Relaxed structures from a DFT study of these cases:
- a 2-atom Ag cluster on W(110), with half a layer of O in threefold hollows (2×1)
- a single Ag adatom on W(110), with half a layer of O in threefold hollows (2×1)
- a 3-atom Ag cluster on W(110), with half a layer of O in threefold hollows (2×1)
- a 4-atom Ag cluster on W(110), with half a layer of O in threefold hollows (2×1)
- a 5-atom Ag cluster on W(110), with half a layer of O in threefold hollows (2×1)
- a 6-atom Ag cluster on W(110), with half a layer of O in threefold hollows (2×1)

They can include metastable forms and reference structures, such as a clean host or a free molecule. Learned potentials proposed many of the starting structures, and made any amorphous part.

A slab (Ag5O8W64), relaxed in PBEsol with the first 32 atoms held:
77
Lattice="10.9511 0 0 -3.6504 10.3248 0 0 0 26.4" pbc="T T F"
W 0.913 1.291 2
W 3.65 1.291 2
W 6.388 1.291 2
W 9.126 1.291 2
W 0 3.872 2
W 2.738 3.872 2
W 5.476 3.872 2
W 8.213 3.872 2
W -0.913 6.453 2
W 1.825 6.453 2
W 4.563 6.453 2
W 7.301 6.453 2
W -1.825 9.034 2
W 0.913 9.034 2
W 3.65 9.034 2
W 6.388 9.034 2
W 0 0 4.235
W 2.738 0 4.235
W 5.476 0 4.235
W 8.213 0 4.235
W -0.913 2.581 4.235
W 1.825 2.581 4.235
W 4.563 2.581 4.235
W 7.301 2.581 4.235
W -1.825 5.162 4.235
W 0.913 5.162 4.235
W 3.65 5.162 4.235
W 6.388 5.162 4.235
W -2.738 7.744 4.235
W 0 7.744 4.235
W 2.738 7.744 4.235
W 5.476 7.744 4.235
W 3.631 1.303 6.432
W 2.718 3.883 6.433
W 1.807 6.467 6.436
W 0.896 9.049 6.432
W 0.895 1.306 6.488
W 6.377 1.292 6.47
W 9.11 1.303 6.476
W -0.021 3.893 6.492
W 5.47 3.874 6.476
W 8.198 3.887 6.475
W -0.919 6.474 6.476
W 4.557 6.459 6.483
W 7.285 6.467 6.467
W 3.638 9.035 6.474
W 6.369 9.048 6.465
W -1.834 9.056 6.47
W 5.373 0.09 8.615
W 4.451 2.665 8.616
W 3.547 5.25 8.622
W 2.647 7.839 8.627
W 10.854 0.086 8.696
W 7.268 2.547 8.704
W 1.825 2.559 8.67
W 9.936 2.673 8.707
W 0.92 5.141 8.673
W 6.371 5.13 8.717
W 9.034 5.278 8.682
W 0.004 7.725 8.669
W 5.484 7.714 8.717
W 8.118 7.865 8.651
W -0.914 10.303 8.668
W 4.552 10.287 8.711
O 6.768 0.869 9.848
O 5.838 3.452 9.848
O -1.35 8.672 9.849
O 1.389 0.921 9.855
O 0.506 3.522 9.86
O -0.399 6.101 9.856
O 4.925 6.05 9.851
O 4.056 8.617 9.857
Ag 7.632 6.346 10.943
Ag 9.501 1.094 10.972
Ag 8.574 3.727 10.965
Ag 8.047 4.991 13.248
Ag 8.876 2.401 13.257

A slab (Ag6O8W64), relaxed in r2SCAN+rVV10 with the first 32 atoms held:
78
Lattice="10.9511 0 0 -3.6504 10.3248 0 0 0 26.4" pbc="T T F"
W 0.913 1.291 2
W 3.65 1.291 2
W 6.388 1.291 2
W 9.126 1.291 2
W 0 3.872 2
W 2.738 3.872 2
W 5.476 3.872 2
W 8.213 3.872 2
W -0.913 6.453 2
W 1.825 6.453 2
W 4.563 6.453 2
W 7.301 6.453 2
W -1.825 9.034 2
W 0.913 9.034 2
W 3.65 9.034 2
W 6.388 9.034 2
W 0 0 4.235
W 2.738 0 4.235
W 5.476 0 4.235
W 8.213 0 4.235
W -0.913 2.581 4.235
W 1.825 2.581 4.235
W 4.563 2.581 4.235
W 7.301 2.581 4.235
W -1.825 5.162 4.235
W 0.913 5.162 4.235
W 3.65 5.162 4.235
W 6.388 5.162 4.235
W -2.738 7.744 4.235
W 0 7.744 4.235
W 2.738 7.744 4.235
W 5.476 7.744 4.235
W 9.113 1.306 6.449
W 0.908 1.3 6.48
W 3.632 1.306 6.462
W 6.381 1.307 6.488
W -0.017 3.879 6.497
W 2.719 3.883 6.47
W 5.461 3.879 6.486
W 8.198 3.884 6.451
W -0.924 6.459 6.498
W 1.804 6.463 6.466
W 4.547 6.467 6.47
W 7.293 6.465 6.463
W -1.831 9.046 6.501
W 0.899 9.049 6.473
W 3.644 9.049 6.485
W 6.379 9.051 6.455
W 5.374 0.12 8.667
W 10.861 0.109 8.659
W 1.814 2.539 8.728
W 4.466 2.646 8.695
W 7.31 2.553 8.699
W 9.934 2.678 8.658
W 0.893 5.136 8.734
W 6.392 5.116 8.679
W 9.015 5.249 8.691
W 3.519 5.254 8.671
W -0.022 7.715 8.724
W 5.448 7.721 8.656
W 2.624 7.816 8.705
W 8.102 7.852 8.716
W -0.909 10.303 8.728
W 4.578 10.309 8.698
O 5.028 6.051 9.828
O 1.346 0.894 9.9
O 6.851 0.917 9.874
O 0.382 3.461 9.879
O 5.925 3.461 9.875
O -0.492 6.046 9.902
O -1.374 8.661 9.907
O 4.114 8.67 9.861
Ag 3.183 3.716 10.988
Ag 7.58 6.252 11.04
Ag 6.631 8.835 11.006
Ag 1.314 8.865 10.977
Ag 2.425 6.347 11.159
Ag 5.063 6.873 12.216

A slab (Ag6O8W64), relaxed in r2SCAN+rVV10 with the first 32 atoms held:
78
Lattice="10.9511 0 0 -3.6504 10.3248 0 0 0 26.4" pbc="T T F"
W 0.913 1.291 2
W 3.65 1.291 2
W 6.388 1.291 2
W 9.126 1.291 2
W 0 3.872 2
W 2.738 3.872 2
W 5.476 3.872 2
W 8.213 3.872 2
W -0.913 6.453 2
W 1.825 6.453 2
W 4.563 6.453 2
W 7.301 6.453 2
W -1.825 9.034 2
W 0.913 9.034 2
W 3.65 9.034 2
W 6.388 9.034 2
W 0 0 4.235
W 2.738 0 4.235
W 5.476 0 4.235
W 8.213 0 4.235
W -0.913 2.581 4.235
W 1.825 2.581 4.235
W 4.563 2.581 4.235
W 7.301 2.581 4.235
W -1.825 5.162 4.235
W 0.913 5.162 4.235
W 3.65 5.162 4.235
W 6.388 5.162 4.235
W -2.738 7.744 4.235
W 0 7.744 4.235
W 2.738 7.744 4.235
W 5.476 7.744 4.235
W 0.895 9.048 6.449
W 0.898 1.308 6.487
W 3.63 1.304 6.454
W 6.369 1.293 6.486
W 9.109 1.307 6.462
W -0.016 3.881 6.502
W 2.717 3.883 6.461
W 5.462 3.878 6.48
W 8.204 3.88 6.471
W -0.921 6.472 6.503
W 1.807 6.464 6.455
W 4.556 6.458 6.468
W 7.294 6.47 6.473
W -1.832 9.048 6.5
W 3.647 9.048 6.476
W 6.379 9.054 6.463
W 2.634 7.845 8.645
W 5.375 0.085 8.655
W 10.846 0.129 8.67
W 1.819 2.549 8.725
W 7.295 2.536 8.706
W 4.454 2.649 8.672
W 9.937 2.656 8.706
W 0.888 5.137 8.715
W 6.382 5.127 8.681
W 3.517 5.243 8.664
W 9.008 5.282 8.726
W 0.012 7.724 8.715
W 5.455 7.729 8.673
W 8.116 7.831 8.73
W -0.912 10.299 8.707
W 4.566 10.298 8.715
O 5.032 6.075 9.814
O 1.363 0.895 9.893
O 6.787 0.871 9.872
O 5.892 3.448 9.863
O 0.429 3.475 9.9
O -0.446 6.093 9.911
O 4.057 8.642 9.871
O -1.331 8.677 9.893
Ag 3.261 3.716 11.031
Ag 8.546 3.686 10.984
Ag 2.334 6.303 11.038
Ag 6.669 8.847 10.973
Ag 7.496 6.236 11.139
Ag 4.814 5.692 12.255

A slab (Ag6O8W64), relaxed in r2SCAN+rVV10 with the first 32 atoms held:
78
Lattice="10.9511 0 0 -3.6504 10.3248 0 0 0 26.4" pbc="T T F"
W 0.913 1.291 2
W 3.65 1.291 2
W 6.388 1.291 2
W 9.126 1.291 2
W 0 3.872 2
W 2.738 3.872 2
W 5.476 3.872 2
W 8.213 3.872 2
W -0.913 6.453 2
W 1.825 6.453 2
W 4.563 6.453 2
W 7.301 6.453 2
W -1.825 9.034 2
W 0.913 9.034 2
W 3.65 9.034 2
W 6.388 9.034 2
W 0 0 4.235
W 2.738 0 4.235
W 5.476 0 4.235
W 8.213 0 4.235
W -0.913 2.581 4.235
W 1.825 2.581 4.235
W 4.563 2.581 4.235
W 7.301 2.581 4.235
W -1.825 5.162 4.235
W 0.913 5.162 4.235
W 3.65 5.162 4.235
W 6.388 5.162 4.235
W -2.738 7.744 4.235
W 0 7.744 4.235
W 2.738 7.744 4.235
W 5.476 7.744 4.235
W 0.91 1.308 6.48
W 3.638 1.311 6.458
W 6.38 1.303 6.499
W 9.11 1.304 6.459
W -0.016 3.882 6.502
W 2.722 3.885 6.457
W 5.471 3.884 6.479
W 8.194 3.885 6.461
W -0.933 6.461 6.486
W 1.805 6.461 6.458
W 4.544 6.461 6.491
W 7.283 6.467 6.466
W -1.837 9.04 6.475
W 3.637 9.046 6.504
W 6.37 9.044 6.458
W 0.901 9.051 6.472
W 5.381 0.107 8.705
W 10.848 0.101 8.65
W 1.834 2.565 8.719
W 7.306 2.556 8.714
W 4.466 2.683 8.67
W 9.937 2.672 8.674
W 0.917 5.136 8.711
W 6.374 5.118 8.715
W 3.537 5.247 8.656
W 9.02 5.239 8.69
W -0.001 7.705 8.69
W 5.44 7.709 8.705
W 2.622 7.825 8.705
W 8.085 7.835 8.685
W -0.938 10.312 8.668
W 4.582 10.304 8.722
O -1.339 8.669 9.844
O 1.322 0.916 9.868
O 6.883 0.924 9.894
O 0.408 3.488 9.869
O 5.916 3.477 9.89
O -0.47 6.046 9.882
O 4.949 6.043 9.872
O 4.069 8.637 9.896
Ag 3.932 1.109 10.988
Ag 7.699 6.323 11.021
Ag 1.208 8.792 11.023
Ag 6.717 8.925 11.005
Ag -1.833 8.371 12.22
Ag 0.12 9.892 13.236

A slab (Ag6O8W64), relaxed in r2SCAN+rVV10 with the first 32 atoms held:
78
Lattice="10.9511 0 0 -3.6504 10.3248 0 0 0 26.4" pbc="T T F"
W 0.913 1.291 2
W 3.65 1.291 2
W 6.388 1.291 2
W 9.126 1.291 2
W 0 3.872 2
W 2.738 3.872 2
W 5.476 3.872 2
W 8.213 3.872 2
W -0.913 6.453 2
W 1.825 6.453 2
W 4.563 6.453 2
W 7.301 6.453 2
W -1.825 9.034 2
W 0.913 9.034 2
W 3.65 9.034 2
W 6.388 9.034 2
W 0 0 4.235
W 2.738 0 4.235
W 5.476 0 4.235
W 8.213 0 4.235
W -0.913 2.581 4.235
W 1.825 2.581 4.235
W 4.563 2.581 4.235
W 7.301 2.581 4.235
W -1.825 5.162 4.235
W 0.913 5.162 4.235
W 3.65 5.162 4.235
W 6.388 5.162 4.235
W -2.738 7.744 4.235
W 0 7.744 4.235
W 2.738 7.744 4.235
W 5.476 7.744 4.235
W 0.903 1.299 6.478
W 3.642 1.308 6.475
W 6.376 1.303 6.508
W 9.106 1.299 6.46
W 0 3.887 6.48
W 2.726 3.886 6.463
W 5.471 3.884 6.505
W 8.198 3.886 6.462
W -0.927 6.463 6.503
W 1.809 6.465 6.453
W 4.558 6.465 6.481
W 7.283 6.468 6.462
W -1.839 9.041 6.489
W 0.895 9.043 6.458
W 3.632 9.041 6.494
W 6.368 9.045 6.466
W 5.376 0.077 8.698
W 10.833 0.087 8.661
W 1.8 2.563 8.685
W 7.314 2.563 8.725
W 4.457 2.683 8.727
W 9.931 2.687 8.65
W 0.926 5.138 8.719
W 6.394 5.137 8.719
W 9.029 5.248 8.673
W 3.558 5.272 8.656
W 0.01 7.713 8.712
W 5.468 7.706 8.732
W 2.633 7.836 8.659
W 8.112 7.819 8.689
W -0.908 10.284 8.697
W 4.54 10.296 8.722
O 1.359 0.886 9.845
O 6.804 0.905 9.9
O 0.406 3.49 9.88
O 5.973 3.516 9.902
O -0.497 6.069 9.867
O 5.001 6.051 9.894
O -1.375 8.629 9.879
O 4.032 8.63 9.884
Ag 4.019 1.095 11.042
Ag 9.577 1.178 11.011
Ag 3.058 3.693 11.017
Ag 6.823 8.865 11.009
Ag 1.542 1.691 12.172
Ag 10.638 0.094 13.252

A slab (Ag6O8W64), relaxed in r2SCAN+rVV10 with the first 32 atoms held:
78
Lattice="10.9511 0 0 -3.6504 10.3248 0 0 0 26.4" pbc="T T F"
W 0.913 1.291 2
W 3.65 1.291 2
W 6.388 1.291 2
W 9.126 1.291 2
W 0 3.872 2
W 2.738 3.872 2
W 5.476 3.872 2
W 8.213 3.872 2
W -0.913 6.453 2
W 1.825 6.453 2
W 4.563 6.453 2
W 7.301 6.453 2
W -1.825 9.034 2
W 0.913 9.034 2
W 3.65 9.034 2
W 6.388 9.034 2
W 0 0 4.235
W 2.738 0 4.235
W 5.476 0 4.235
W 8.213 0 4.235
W -0.913 2.581 4.235
W 1.825 2.581 4.235
W 4.563 2.581 4.235
W 7.301 2.581 4.235
W -1.825 5.162 4.235
W 0.913 5.162 4.235
W 3.65 5.162 4.235
W 6.388 5.162 4.235
W -2.738 7.744 4.235
W 0 7.744 4.235
W 2.738 7.744 4.235
W 5.476 7.744 4.235
W 3.631 1.3 6.448
W 0.896 1.309 6.509
W 6.382 1.299 6.466
W 9.116 1.314 6.468
W -0.006 3.886 6.489
W 2.718 3.887 6.457
W 5.462 3.878 6.496
W 8.201 3.884 6.467
W -0.922 6.468 6.484
W 1.809 6.471 6.463
W 4.549 6.457 6.485
W 7.287 6.46 6.456
W -1.836 9.045 6.508
W 0.892 9.043 6.452
W 3.646 9.043 6.465
W 6.382 9.049 6.472
W 5.36 0.098 8.63
W 10.843 0.109 8.729
W 7.282 2.544 8.718
W 1.83 2.556 8.708
W 4.453 2.669 8.658
W 9.94 2.668 8.72
W 0.902 5.129 8.717
W 6.403 5.132 8.719
W 3.556 5.237 8.683
W 9.021 5.286 8.655
W -0.023 7.721 8.725
W 5.487 7.697 8.68
W 2.612 7.828 8.668
W 8.112 7.825 8.71
W -0.904 10.306 8.718
W 4.533 10.302 8.663
O 4.126 8.633 9.814
O 1.404 0.928 9.898
O 6.791 0.877 9.863
O 0.492 3.486 9.901
O 5.844 3.466 9.873
O 5.017 6.043 9.88
O -0.488 6.064 9.893
O -1.404 8.658 9.9
Ag 8.54 3.723 10.955
Ag 2.308 6.336 11.005
Ag 6.68 8.819 11.043
Ag 9.362 1.062 11.095
Ag 1.46 8.947 11.051
Ag 4.129 9.347 12.199

A slab (Ag6O8W64), relaxed in RPBE with the first 32 atoms held:
78
Lattice="10.9511 0 0 -3.6504 10.3248 0 0 0 26.4" pbc="T T F"
W 0.913 1.291 2
W 3.65 1.291 2
W 6.388 1.291 2
W 9.126 1.291 2
W 0 3.872 2
W 2.738 3.872 2
W 5.476 3.872 2
W 8.213 3.872 2
W -0.913 6.453 2
W 1.825 6.453 2
W 4.563 6.453 2
W 7.301 6.453 2
W -1.825 9.034 2
W 0.913 9.034 2
W 3.65 9.034 2
W 6.388 9.034 2
W 0 0 4.235
W 2.738 0 4.235
W 5.476 0 4.235
W 8.213 0 4.235
W -0.913 2.581 4.235
W 1.825 2.581 4.235
W 4.563 2.581 4.235
W 7.301 2.581 4.235
W -1.825 5.162 4.235
W 0.913 5.162 4.235
W 3.65 5.162 4.235
W 6.388 5.162 4.235
W -2.738 7.744 4.235
W 0 7.744 4.235
W 2.738 7.744 4.235
W 5.476 7.744 4.235
W 0.909 1.298 6.527
W 3.632 1.306 6.508
W 6.38 1.304 6.536
W 9.113 1.306 6.491
W -0.015 3.879 6.545
W 2.72 3.885 6.518
W 5.46 3.878 6.535
W 8.196 3.886 6.495
W -0.923 6.458 6.545
W 1.808 6.463 6.518
W 4.547 6.462 6.526
W 7.291 6.467 6.508
W 0.9 9.049 6.521
W 3.642 9.043 6.538
W 6.377 9.051 6.5
W -1.831 9.043 6.55
W 10.853 0.107 8.749
W 9.928 2.678 8.736
W 5.369 0.115 8.759
W 1.804 2.551 8.818
W 7.301 2.559 8.781
W 4.463 2.655 8.782
W 0.886 5.146 8.825
W 6.383 5.13 8.775
W 3.521 5.257 8.785
W 9.011 5.256 8.777
W -0.031 7.726 8.812
W 5.442 7.724 8.751
W 2.618 7.817 8.814
W 8.095 7.849 8.803
W -0.919 10.312 8.812
W 4.566 10.313 8.781
O 1.341 0.899 10.023
O 6.856 0.929 9.997
O 0.365 3.466 9.999
O 5.933 3.466 10
O -0.49 6.054 10.023
O 5.034 6.073 9.968
O -1.384 8.671 10.025
O 4.12 8.684 9.988
Ag 3.191 3.619 11.183
Ag 7.618 6.173 11.241
Ag 6.66 8.823 11.211
Ag 1.303 8.869 11.173
Ag 2.564 6.349 11.424
Ag 5.359 6.913 12.87

A slab (Ag6O8W64), relaxed in PBEsol with the first 32 atoms held:
78
Lattice="10.9511 0 0 -3.6504 10.3248 0 0 0 26.4" pbc="T T F"
W 0.913 1.291 2
W 3.65 1.291 2
W 6.388 1.291 2
W 9.126 1.291 2
W 0 3.872 2
W 2.738 3.872 2
W 5.476 3.872 2
W 8.213 3.872 2
W -0.913 6.453 2
W 1.825 6.453 2
W 4.563 6.453 2
W 7.301 6.453 2
W -1.825 9.034 2
W 0.913 9.034 2
W 3.65 9.034 2
W 6.388 9.034 2
W 0 0 4.235
W 2.738 0 4.235
W 5.476 0 4.235
W 8.213 0 4.235
W -0.913 2.581 4.235
W 1.825 2.581 4.235
W 4.563 2.581 4.235
W 7.301 2.581 4.235
W -1.825 5.162 4.235
W 0.913 5.162 4.235
W 3.65 5.162 4.235
W 6.388 5.162 4.235
W -2.738 7.744 4.235
W 0 7.744 4.235
W 2.738 7.744 4.235
W 5.476 7.744 4.235
W 9.115 1.308 6.439
W 8.197 3.885 6.443
W 6.379 9.054 6.448
W 0.909 1.3 6.467
W 3.632 1.306 6.454
W 6.381 1.307 6.476
W -0.017 3.879 6.486
W 2.718 3.883 6.46
W 5.459 3.877 6.473
W -0.925 6.457 6.487
W 1.803 6.463 6.458
W 4.546 6.464 6.456
W 7.293 6.467 6.455
W -1.83 9.046 6.491
W 3.644 9.048 6.474
W 0.9 9.051 6.467
W 10.866 0.115 8.646
W 9.934 2.683 8.637
W 5.437 7.72 8.634
W 5.38 0.128 8.655
W 1.806 2.542 8.706
W 7.306 2.554 8.673
W 4.469 2.652 8.678
W 0.887 5.137 8.717
W 6.384 5.117 8.658
W 3.524 5.259 8.652
W 9.018 5.255 8.678
W -0.033 7.714 8.704
W 2.626 7.821 8.685
W 8.102 7.859 8.697
W -0.912 10.305 8.708
W 4.576 10.312 8.676
O 5.031 6.053 9.808
O 4.115 8.678 9.836
O 1.356 0.899 9.88
O 6.864 0.922 9.853
O 0.384 3.46 9.86
O 5.935 3.462 9.853
O -0.489 6.047 9.884
O -1.374 8.664 9.885
Ag 3.175 3.722 10.936
Ag 1.322 8.846 10.924
Ag 7.568 6.255 10.987
Ag 6.626 8.825 10.956
Ag 2.468 6.354 11.117
Ag 5.091 6.879 12.204

A slab (Ag6O8W64), relaxed in RPBE with the first 32 atoms held:
78
Lattice="10.9511 0 0 -3.6504 10.3248 0 0 0 26.4" pbc="T T F"
W 0.913 1.291 2
W 3.65 1.291 2
W 6.388 1.291 2
W 9.126 1.291 2
W 0 3.872 2
W 2.738 3.872 2
W 5.476 3.872 2
W 8.213 3.872 2
W -0.913 6.453 2
W 1.825 6.453 2
W 4.563 6.453 2
W 7.301 6.453 2
W -1.825 9.034 2
W 0.913 9.034 2
W 3.65 9.034 2
W 6.388 9.034 2
W 0 0 4.235
W 2.738 0 4.235
W 5.476 0 4.235
W 8.213 0 4.235
W -0.913 2.581 4.235
W 1.825 2.581 4.235
W 4.563 2.581 4.235
W 7.301 2.581 4.235
W -1.825 5.162 4.235
W 0.913 5.162 4.235
W 3.65 5.162 4.235
W 6.388 5.162 4.235
W -2.738 7.744 4.235
W 0 7.744 4.235
W 2.738 7.744 4.235
W 5.476 7.744 4.235
W 0.911 1.303 6.529
W 3.638 1.307 6.508
W 6.38 1.3 6.55
W 9.11 1.305 6.504
W -0.016 3.88 6.548
W 2.721 3.884 6.499
W 5.471 3.882 6.528
W 8.193 3.887 6.504
W -0.93 6.461 6.535
W 1.803 6.464 6.503
W 4.545 6.459 6.54
W 7.282 6.467 6.513
W -1.837 9.038 6.533
W 6.371 9.042 6.506
W 0.899 9.053 6.523
W 3.637 9.045 6.551
W 10.84 0.1 8.739
W 3.536 5.251 8.736
W 5.371 0.103 8.81
W 1.824 2.57 8.803
W 7.298 2.565 8.799
W 4.462 2.681 8.757
W 9.934 2.676 8.753
W 0.909 5.143 8.794
W 6.369 5.133 8.812
W 9.019 5.248 8.773
W -0.011 7.719 8.791
W 5.439 7.721 8.8
W 2.622 7.827 8.788
W 8.091 7.834 8.786
W -0.942 10.314 8.778
W 4.569 10.313 8.803
O 1.307 0.926 9.99
O 6.896 0.942 10.02
O 0.409 3.493 9.99
O 5.915 3.485 10.014
O -0.461 6.049 10.005
O 4.934 6.048 9.996
O 4.064 8.649 10.016
O -1.363 8.671 9.98
Ag 3.971 1.116 11.206
Ag 7.746 6.256 11.23
Ag 1.259 8.756 11.221
Ag 6.761 8.908 11.208
Ag -2.211 8.182 13.05
Ag 0.044 9.81 13.501

A slab (Ag6O8W64), relaxed in PBEsol with the first 32 atoms held:
78
Lattice="10.9511 0 0 -3.6504 10.3248 0 0 0 26.4" pbc="T T F"
W 0.913 1.291 2
W 3.65 1.291 2
W 6.388 1.291 2
W 9.126 1.291 2
W 0 3.872 2
W 2.738 3.872 2
W 5.476 3.872 2
W 8.213 3.872 2
W -0.913 6.453 2
W 1.825 6.453 2
W 4.563 6.453 2
W 7.301 6.453 2
W -1.825 9.034 2
W 0.913 9.034 2
W 3.65 9.034 2
W 6.388 9.034 2
W 0 0 4.235
W 2.738 0 4.235
W 5.476 0 4.235
W 8.213 0 4.235
W -0.913 2.581 4.235
W 1.825 2.581 4.235
W 4.563 2.581 4.235
W 7.301 2.581 4.235
W -1.825 5.162 4.235
W 0.913 5.162 4.235
W 3.65 5.162 4.235
W 6.388 5.162 4.235
W -2.738 7.744 4.235
W 0 7.744 4.235
W 2.738 7.744 4.235
W 5.476 7.744 4.235
W 2.723 3.886 6.447
W 0.911 1.308 6.469
W 3.639 1.313 6.451
W 6.382 1.302 6.486
W 9.112 1.305 6.452
W -0.017 3.882 6.49
W 5.471 3.883 6.466
W 8.193 3.886 6.45
W -0.933 6.459 6.473
W 1.804 6.463 6.45
W 4.542 6.46 6.479
W 7.28 6.467 6.457
W -1.837 9.039 6.463
W 3.637 9.046 6.495
W 6.369 9.044 6.451
W 0.901 9.053 6.466
W 10.85 0.11 8.634
W 3.539 5.255 8.635
W 5.386 0.115 8.689
W 1.831 2.57 8.695
W 7.302 2.557 8.689
W 4.471 2.689 8.654
W 9.939 2.682 8.655
W 0.914 5.138 8.687
W 6.366 5.122 8.695
W 9.025 5.243 8.669
W -0.016 7.706 8.67
W 5.43 7.707 8.685
W 2.622 7.832 8.691
W 8.088 7.84 8.665
W -0.945 10.312 8.651
W 4.576 10.303 8.704
O 1.327 0.924 9.844
O 0.42 3.49 9.847
O -1.344 8.673 9.825
O 6.894 0.931 9.874
O 5.929 3.48 9.869
O -0.462 6.044 9.858
O 4.952 6.041 9.854
O 4.071 8.637 9.877
Ag 3.944 1.102 10.947
Ag 7.717 6.317 10.974
Ag 1.194 8.796 10.971
Ag 6.743 8.905 10.955
Ag -1.858 8.334 12.224
Ag 0.096 9.882 13.172
